First-principles data

We ran rev-vdW-DF2 on BN adsorbed on the Si-terminated TaSi₂(101̄2) surface and found that its net Bader charge on the adsorbate is -1.85 e, its work function change on adsorption (one adsorbate per 1.53 nm²) is -0.08 eV and its highest harmonic wavenumber of the adsorbate is 1120 cm-1.

When NiCp2 adsorbed on β-Si3N4(0001) with 6.0 NH2 and 6.0 NH per nm² (molecular adsorption, coverage 0.67 nm⁻²) is calculated with r2SCAN+rVV10, the net Bader charge on the adsorbate is -0.02 e, the vacuum level shift on adsorption is 0.05 eV and the magnitude of the adsorbate's Hirshfeld spin moment is 1.98 μB.